| compound | symmetry | theory | splitting between the top two valence bands at the VBM [eV] |
|---|---|---|---|
| Cd2HgS3 | Cc, monoclinic | a calculation of effective masses (r2SCAN on HSE06's structure, without spin-orbit coupling) | 0.01 |
| AlCdLa3S7 | P63, hexagonal | a calculation of effective masses (r2SCAN on HSE06's structure, without spin-orbit coupling) | 0.23 |
| chalcopyrite SnBeAs2 | - | r2SCAN | 0.00 |